First-principles data

Q: What does HISS give for H_i close to the Ge(001)–GeO2 boundary (interface 2, 7.7 Å deep in Ge, 2 bonded Ge neighbours when charged +1, 1 when charged -1) (remark: one site in one model; a metastable level in HSE06; the same calculation in HSE06 missed its lab check)?
A: The (+1/0) charge transition level above the Ge VBM is 0.66 eV.

Task: estimate the r²SCAN+rVV10 result for an In atom (bonded to 3 C, and to O of the surface) of intact adsorbed InMe3 on (10-10) surface of AlN with one OH group bound to each outermost aluminum atom and one hydrogen atom to each outermost nitrogen atom (coverage = 1.08/nm2) (remark: the surface is metastable, as it has a lower form).
Answer: smallest bond length d(In–C) 2.17 Å, length of the longest indium–carbon bond 2.21 Å, r(In_ads–O_surf) 2.33 Å and height above the topmost non-hydrogen atom of the adsorbate-free surface 2.1 Å

Q: What does r²SCAN give for ruthenium (Ru) (space group Fm-3m) (compressed along the [100] axis, cell otherwise free to relax) (remark: run without spin, though a magnetic state lies lower at the highest stress; past the first instability in r2SCAN)?
A: The smallest ruthenium–ruthenium separation at maximum stress between atoms that were neighbours at zero strain is 2.59 Å and the d_max(Ru–Ru) at peak stress over the neighbour pairs of the undeformed lattice is 2.85 Å.

Task: estimate the HSE06 result for a Si vacancy near the interface of HfSiO4 on Si(001) (4.6 Å into the Si from interface 1, the upper (001) face of Si against HfSiO4, at a site bonded to 4 Si) (remark: one site in one model; one charge is only metastable; a nearby site is lower; a lower state of another sort isn't counted; not converged with the cell's size; this method missed its lab check).
Answer: vertical trap level E_T − E_V(Si) for charge +2 → +1 0.01 eV, E_relax after vertical transition (+2 → +1) 0.17 eV and mass-weighted distortion ΔQ (+2/+1) 2.4 amu^½ Å

Q: What does HISS give for a near-interfacial silicon vacancy in a SiO2/Si0.75Ge0.25 heterostructure ((110) orientation, Si0.75Ge0.25 strained in plane to match silicon) (0.8 Å into Si0.75Ge0.25 from interface 2, local environment 1 O + 3 Si) (remark: one site in one model; includes a wider rearrangement of the stack; not converged with the cell's size; the same calculation in HSE06 missed its lab check)?
A: The 0/-1 trap level above the Si0.75Ge0.25 valence band edge is 1.10 eV.

Q: What does r²SCAN on r²SCAN+rVV10 geometries give for one N2 molecule in SiOₓ (amorphous, x = 1.75, cell formula Si40O70) (most stable site in a single supercell, center 3.4 Å from the nearest unperturbed host atom, shortest guest–host distance d(N–O) = 3.31 Å) (remark: not checked against measurements; the glass is a bond-switching model)?
A: The ΔE_sol (free gas → dissolved state, negative if exothermic) is -0.10 eV.

Q: What does r²SCAN give for diffusion of the pair of substitutional Sb and a vacancy on Si sites along the Σ5 (310)[001] symmetric tilt grain boundary in fluorite NiSi2 (remark: not checked against measurements; a lower path may exist)?
A: The [001] migration barrier is 1.89 eV, the [1-30] migration barrier is 2.13 eV, the excess migration barrier over bulk for the easiest direction is 0.30 eV and the migration barrier in the easiest direction minus the bulk's, plus the segregation energy is -0.41 eV.

Q: What does HSE06-D3(BJ)//r²SCAN+rVV10 give for the etch step ClF(g) → Cl (on the site's neighbour Si and a further Si) + F (on the site's own Si), with the surface's Si-Si parted, and Si-Cl formed (the first reaction of ClF near the Si-Si dimer bond of (*Si)2(*SiCl)SiCl) on dimerized Si(100)-(2×1) with one terminal Si-Cl bond per dimer atom (cell area 1.18 nm²) (remark: not checked against measurements; a ligand bridges two atoms, which the equation doesn't show)?
A: The reaction energy ΔE_r (product relative to isolated reactants) is -2.60 eV.

Task: estimate the r²SCAN with semicore states result for a Zn atom (bonded to 5 O at 1.91 to 2.50 Å) in amorphous phase of In-Ga-Zn-O with 1:4:1 cation stoichiometry (defect-free quenched configuration #7) (remark: such values missed their lab check; a learned potential made the glass).
Answer: ⁶⁷Zn NQCC (C_Q) -30.4 MHz

Q: What does r²SCAN give for an O atom (neighbours Ga at 1.82 Å (which has 4 O), Ga at 1.95 Å (5 O), Ga at 1.96 Å (4 O); 3.38 Å from the defect) at an O vacancy holding one H (charge -1; as H on metal; the missing O was bonded to 2 Ga and 1 Zn; nearest metals Ga at 1.6 Å, Ga at 1.6 Å, Zn at 2.3 Å, Ga at 2.9 Å and Ga at 3.1 Å) in amorphous Ga-Zn-O with Ga:Zn = 5:1 (remark: such values missed their lab check; a learned potential made the glass; metals trap two of the electrons)?
A: The ¹⁷O QCC (C_Q) is 5.62 MHz and the electric-field-gradient (EFG) asymmetry η is 0.31.

Q: What does DD-r²SCAN + one-dimensional multiphonon theory with HSE06 coupling give for a N-on-O substitution neighboring an O vacancy in β-gallium oxide (space group C2/m) (4-fold Ga-coordinated O site (mean distance 2.01 Å) and 4-fold Ga-coordinated O site (mean distance 2.01 Å), total magnetic moment 1 μB for q = +2 and 0 μB for q = +1, metastable configuration for q = +2) (remark: the host also self-traps holes; from an extrapolated curve; the repulsion is overstated; such values missed their lab check badly, and real capture can be far faster)?
A: The direct MPE hole capture cross section at 300 K (initial charge +1) is 5.7e-20 cm².

Task: estimate the optB88-vdW//rev-vdW-DF2 result for adsorbed N2H4 on Ir(100) (remark: the same calculation in rev-vdW-DF2 missed its lab check).
Answer: surface binding energy of the adsorbate, E_b (negative if bound) -1.90 eV and formation energy with NH3(g) and H2(g) as reference states -0.02 eV

Q: What does DD-RSH-CAM give for a Fe-on-Mg substitution in MgZnSe2 (magnesium zinc selenide) (space group P-4m2) (chemically ordered alloy) (remark: less sure for a partly filled d or f shell; this method missed its lab check)?
A: The (0/+) CTL above the VBM is 0.95 eV and the (0/+) CTL below the CBM is 2.80 eV.

Task: estimate the RPBE//rev-vdW-DF2 result for the formation of CH3C(CH2)(CH3)NH2* and H* from (CH3)3CNH2* on the Rh(111) slab with EtCp preadsorbed at a surface density of 1.9 nm⁻² (supercell area of 1.57 nm²) (remark: any barrier to entering the layer is left out).
Answer: TS energy vs. gas-phase reactant 1.37 eV

Q: What does HSE06 give for polar o-ZrO2 co-doped on the cation sublattice with Sr (6.25%) and Nb (12.5%) (cell and ions relaxed to zero stress, single Zr26Nb4Sr2O64 SQS cell) (remark: not checked against measurements)?
A: The bulk modulus (Voigt–Reuss–Hill average) is 159 GPa and the arithmetic mean of the Voigt and Reuss shear moduli is 85 GPa.

Q: What does r²SCAN+rVV10 give for an isolated Au adatom on Cu(110) under 1.5% biaxial compressive strain?
A: The energy change upon incorporation by exchange with a surface atom is 0.130 eV.

Task: estimate the TASK result for N substituting for O near the a-Al2O3/a-In3GaZn2O8 interface (a-In3GaZn2O8 side, 6.9 Å from interface 1, local coordination 1 Ga + 1 In + 2 Zn) (remark: one site in one model; a metastable level in HSE06; the glass itself may hold the carrier; includes a wider rearrangement of the stack; not converged with the cell's size; its depth differs with its charge; the same calculation in HSE06 missed its lab check).
Answer: Fermi level above the amorphous In3GaZn2O8 VBM at which charge states +5 and +4 have equal formation energy 0.83 eV and Fermi level above the amorphous In3GaZn2O8 VBM at which charge states +4 and +3 have equal formation energy 0.12 eV

Q: What does r²SCAN+rVV10 give for zinc blende Zn0.67Mg0.33O with S on 2.08% of the anion sites (cell and ions relaxed to zero stress, single Zn32Mg16O47S SQS cell) (remark: not checked against measurements)?
A: The total energy difference with respect to the wurtzite phase is 26.9 meV per formula unit.

Task: estimate the HSE06//r²SCAN+rVV10 result for the removal of one surface atom as CCl(g) on clean C(100)-(2×1) surface of diamond, with symmetric dimers, after uptake of 2.0 Cl atoms/nm² (1.01 nm² supercell) (remark: not checked against measurements; an upper bound; r2SCAN+rVV10's magnetism here may be an artefact).
Answer: energy of removal at the most favourable site found, using surface ligands where any are needed 8.48 eV

Task: estimate the ωB97M-V/SMD//B3LYP-D4 with no outer waters result for aqueous-phase [NbO(C3H2O4)(C3H3O4)(H2O)2] (distorted pentagonal bipyramidal, singlet, ligand bound by 4 carboxyl O, protonated at carboxyl O; ligand, in any protonation state: malonate).
Answer: lowest Nb–O(carboxyl) Wiberg bond index 0.38, highest Nb–O(carboxyl) Wiberg bond order 0.61, Wiberg bond index for Nb–O(oxido) 1.96, Nb–O_w Wiberg bond index (min) 0.21 and highest Wiberg bond index (WBI) between Nb and a coordinated water molecule 0.34

Q: What does ωB97M-V/C-PCM//B3LYP-D4 give for H3PO4-induced Si–O scission of SiF3-OSi(NH2)3 (SiON cluster model) in water (microsolvated by 3 extra waters, 1 mol/L etchant, associative route) (remark: this method missed its lab check)?
A: The reactant-complex free energy at 25 °C, referenced to the free reactants is 1.6 kJ/mol, the relative Gibbs energy of intermediate 1 (adduct, 25 °C, separated reactants = 0) is -14.0 kJ/mol, the ΔG‡(TS2) with respect to the separated reactants for Si–O bond formation at 25 °C is 11.6 kJ/mol, the relative Gibbs energy of the adduct INT2 (25 °C, separated reactants as zero) is -13.8 kJ/mol, the G_rel of the 3rd TS (2 H transfers, T = 25 °C, separated reactants as reference) is -8.0 kJ/mol and the Gibbs free energy of the third intermediate (adduct) relative to the separated reactants at 25 °C is -28.1 kJ/mol.

Task: estimate the LDA on r²SCAN+rVV10 geometries result for a free-standing (100) film of 6 cation layers cut from β (C2/m) Ga2O3 (indexed on a 12.2 × 3.0 × 5.8 Å cell, 2×1 cell, bare, doped with 2 Mg for Ga and 1 O vacancy per 35 Å² cell, dopants in the outermost cation layer) (remark: not checked against measurements).
Answer: solution energy (taking up rock-salt MgO and giving off β-Ga2O3) 0.640 eV per Mg and doping-induced change in the vacuum level difference (dopant-side surface minus opposite surface) -0.31 eV

Q: What does r²SCAN on r²SCAN+rVV10 geometries give for an unsupported (110) slab of rutile GeO2 (space group P42/mnm) containing 6 cation layers (unpassivated slab, 2×1 in-plane supercell, 1 Hf in place of Ge per 36 Å², dopants in the second cation plane) (remark: the same calculation in r2SCAN+rVV10 missed its lab check)?
A: The segregation energy from the film's middle (negative if favorable) is -0.185 eV per Hf.

Q: What does r²SCAN+rVV10 give for the reaction Si-O + H2 → Si-H + H-O of one molecule with one Si-O bond in amorphous Al2SiO5 (at one 1.61 Å bond picked as typical, with the attacked Si bonded to 4 O, and the leaving O to 2 Si at an angle of 144° to the bond, at the transition state) (remark: a learned potential made the glass; other bonds change too)?
A: The imaginary vibrational frequency with the remaining glass atoms frozen is 1054 cm^-1, the Si–O distance for the scissile bond (attacked to departing atom) is 1.80 Å, the internuclear distance r between the target silicon and the molecule's hydrogen atom that attacks it is 1.62 Å, the internuclear distance r between the attacking and transferred H atoms of the molecule is 1.11 Å and the distance d(O–H) between the leaving and transferred atoms is 1.14 Å.